rhombohedral RaSrBr4 (R-3m), (0001) biaxial strain, ε = +3%
functional: hybrid DFT (HSE06)
calculated band gap: 5.1 eV

tetragonal Pd7Tl (I4/mmm)
functional: GFN1-xTB (tight binding)
lowest optical phonon at the zone centre (negative if imaginary): 53.63 cm⁻¹

tetragonal TiVC (P4/nmm), using the TiVN cell parameters
functional: DFT (r2SCAN)
density of states within about 0.2 eV of the Fermi level: 0.692 states/eV per atom
Drude plasma energy (mean over directions): 4.516 eV
Drude plasma energy (in the basal plane): 4.696 eV
Drude plasma energy (along c): 4.135 eV
resistivity times mean free path, ρλ (mean over directions): 8.798 10⁻¹⁶ Ω m²
resistivity times mean free path, ρλ (in the basal plane): 8.201 10⁻¹⁶ Ω m²

ZrSi4C5 (P3m1)
functional: hybrid DFT (HSE06)
calculated smallest direct gap: 1.685 eV

cubic HfIr3 (Pm-3m), shear strain of +0.75% between the [001] and [110] directions
functional: HISS
density of states within about 0.2 eV of the Fermi level: 0.411 states/eV per atom
mean Fermi velocity: 6.654 10⁵ m/s
energy relative to the unstrained cell: 0.677 meV/atom
shear stress: 1.882 GPa

Mg3Cu2ZnO6 (Pm)
functional: rVV10
density: 4.110 g/cm³
mean distance to the nearest neighbour: 1.954 Å
lattice constant a: 3.533 Å
lattice constant b: 4.181 Å
lattice constant c: 9.886 Å
β of the conventional cell: 90.23 °

orthorhombic AuCu (Pmma)
functional: OFR2
density of states within about 0.2 eV of the Fermi level: 0.282 states/eV per atom
mean Fermi velocity: 10.34 10⁵ m/s

tetragonal TaCoIr2 (I-4m2)
functional: RPA@r2SCAN
formation energy: -0.4 eV per atom

trigonal Ta4Ti2C3 (P31m)
functional: DFT (r2SCAN)
volume: 14 Å³ per atom

NbV2RuN4 (P3m1)
functional: DFT-PBEsol
volume: 9 Å³ per atom

MgGeZn2S4 (Pmm2)
functional: DFT (r2SCAN)
hole mass (harmonic mean over directions): 0.771 m_e
highest zone-centre vibration of the computed cell: 391.9 cm⁻¹

monoclinic SrPbCdO2ICl (Cm)
functional: DFT (r2SCAN)
lowest optical phonon at the zone centre (negative if imaginary): 50.93 cm⁻¹
mean electronic relative permittivity: 4.249
long-wavelength refractive index (mean over directions): 2.061

hexagonal ZrNbMoN3 (P6322)
functional: DFT (r2SCAN)
lattice constant a: 5.124 Å
lattice constant c: 5.812 Å
density: 8.096 g/cm³
mean distance to the nearest neighbour: 2.231 Å

orthorhombic Mo3Cu (Cmmm)
functional: DFT-PBEsol
transverse speed of sound in a polycrystal: 2.970 km/s
elastic Debye temperature: 407.1 K

rhombohedral In2ZrN2 (R-3m)
functional: r2SCAN+D3(BJ)
density: 6.642 g/cm³
mean distance to the nearest neighbour: 2.356 Å
lattice constant a: 3.274 Å
lattice constant c: 28.20 Å
mean distance from the In site to its 3 nearest neighbours: 2.549 Å

tetragonal ordered AlP0.75As0.25 (P-4m2)
functional: DFT-PBEsol
static dielectric constant: 11